DFT results

compound  space group  case  theory  remark  result
Ti₂ZnGe₃  Amm2  -  hybrid DFT (HSE06)  -  formation energy -0.41 eV/atom
SrAuCuSi₂  I4̄m2  -0.8% strain applied along the [001] axis  MS0  -  volume 18.3 Å³/atom
Li₄ZnN₂  R3̄m  -  PET-OMAD-S (machine-learned potential)  -  formation energy -0.46 eV/atom
V₃SnC₂  P6₃/mmc  -  MS0  -  volume 11.7 Å³/atom
NbCo2B2  I4/mmm  -  DFT (r2SCAN)  -  volume 9.5 Å³/atom
LuBiO₄  P2/c  -  DFT (PBEsol)  -  bulk modulus 142 GPa
SrMgTi₂SnO₈  Cm  -  DFT (PBEsol)  -  volume 12.5 Å³/atom
Zn2PBr  I-42d  -1.5% uniaxial strain along [001]  r2SCAN+D3(BJ)-ATM  without LO-TO splitting  highest zone-center phonon 417 cm-1